HSE gives ordered Zn₀.₂Hg₀.₈Se₀.₄Te₀.₆ (C2/m) a calculated E_gap of 0.00 eV. HSE predicts that dimolybdenum nitride (I4₁/amd) (sheared by +3.6% between the [110] and [001] axes) has a calculated E_gap of 0.00 eV. In experiments on unstrained Mo2N (phase not stated), the band gap is 0 eV (a metal, no gap). r²SCANh predicts that CrRbTe₂ (C2/c) has a calculated E_gap of 0.96 eV. HSE gives GaAlN2 (P3m1) (P3m1 order with 25% unlike pairs) a calculated E_gap of 3.88 eV. HSE predicts that Hg2PbTe3 (Cmc21) has a calculated E_gap of 1.59 eV. HSE gives SiSb₄Te₇ (P3̄m1) ((0001) plane strained biaxially by +2.4%, remaining dimensions unchanged) a calculated E_gap of 0.58 eV. HSE predicts that GaHgZr₂ (P4/mmm) has a calculated E_gap of 0.00 eV. HSE gives SnHgCu₂SSe₃ (Cm) (uniaxially strained by -0.5% along [001]) a calculated E_gap of 0.46 eV.